DFT results

According to ωB97M-V//ωB97X-D3(BJ), the gas-phase electron-impact dissociative ionization e + TiF2Cl → TiFCl⁺ + F + 2e (remark: not checked against measurements) has a thermodynamic threshold energy at 0 K of 14.15 eV.
At the r2SCAN level, H migration by the interstitial mechanism in VN (space group P-6m2) (at the highest saddle for diffusion along [001], H next to 1 N) shows a QTAIM atomic charge q(H) of 0.37 e and a hydrogen atomic volume V from Bader partitioning of 1.4 Å³.
At the ωB97M-V//r²SCAN+rVV10 level, PH3 on the clean wurtzite ZnO(10-10) surface (molecularly adsorbed at 0.75 per nm²) (remark: not checked against measurements) shows an adsorbate binding energy Eb (more negative = stronger binding) of -0.96 eV.
According to harmonic transition-state theory on r²SCAN+rVV10//rev-vdW-DF2, the reaction N2H4* → 2 NH2* on Ir(111) precovered with 1.2 (MeCp) per nm² (cell cross-section 1.61 nm^2) (remark: the same calculation in rev-vdW-DF2 missed its lab check on clean surfaces' barriers) has a log10 of the forward rate constant in s⁻¹ at 200 °C of 9.2, a log10 of the forward rate constant in s⁻¹ at 300 °C of 9.7, a log10 of the forward rate constant in s⁻¹ at 400 °C of 10.0 and a log10 of the site-normalized backward rate constant in s⁻¹ at unit coverages, 300 °C of -0.2.
At the transition-state theory on HSE06-D3(BJ)//r²SCAN+rVV10 level, the reaction O-H* + Ru(EtCp)2 → O-Ru(EtCp)* + EtCpH (Ru(EtCp)2 = bis(ethylcyclopentadienyl)ruthenium) at a full inhibitor layer of butylphosphonic acid (bound by BuPO3H2 + OH* → PC4H10O3* + H2O; 5.4 per nm²), less one molecule per cell, on a-Al2O3 (7.2 OH/nm²) (cell footprint 1.11 nm², gas pressure set to 10 Pa) (remark: not checked against measurements; a structure isn't fully relaxed; from a constrained structure, not a true saddle; one patch of a glass that a learned potential made; the final products' energy is unknown; the reference layer relaxed to a lower form; the slab has a lower form; with estimated vibrations) shows a log10(net TOF / s⁻¹) at 150 °C, without competing reactions of -70.8, a log10(net TOF / s⁻¹) at 250 °C, without competing reactions of -57.7 and a log10(net TOF / s⁻¹) at 350 °C, without competing reactions of -48.9.
According to HSE06, the B(Si)-V(O) complex in alpha-quartz SiO2 (energetically preferred configuration in each charge state) (remark: its two charges lie on unlike sites or axes; not checked against measurements) has a (1+/0) thermodynamic transition level above the valence band edge of 4.69 eV, a pressure coefficient of the (+1/0) transition level relative to the valence band maximum of 22 meV/GPa and a d(EC − ET)/dp, +1/0 level of 83 meV/GPa.
According to r²SCAN-D4//ωB97X-D3(BJ), the gas-phase dissociative electron attachment e⁻ + Cu(nacnac)(PH3) → Cu(PH3) + nacnac⁻ (nacnac: N,N'-dimethyl-2,4-pentanediiminato) (remark: not checked against measurements) has a thermodynamic threshold energy at 0 K of 2.60 eV.
According to transition-state theory on r²SCAN+rVV10, tetrakis(dimethylamido)hafnium adsorbed on a full inhibitor layer of hexafluoroacetylacetone (enol) (bound by Hhfac → C5HO2F6* + ½ H2; 2.5 per nm²), less one molecule per cell, on clean ruthenium (0001) surface (cell footprint 1.57 nm², gas pressure set to 10 Pa) (remark: not checked against measurements; with estimated vibrations) has a lg θeq for molecular adsorption at 250 °C, with no reactions considered of -2.1.